Calculated properties

Compound  Symmetry  Case  Functional  Result
alpha-quartz silicon dioxide  -  +1% uniaxial strain along [0001]  non-SCC DFTB (tight binding)  E$_{strain}$ 0.255 meV atom⁻¹; stress along the uniaxial loading direction (positive for tension) 0.674 GPa
SnTiS$_2$Se$_2$  #156  -3% biaxial strain in the (0001) plane, other dimensions held  PBE+D3(BJ)  E$_{strain}$ 19.49 meV atom⁻¹; average in-plane stress (tensile positive) -4.942 GPa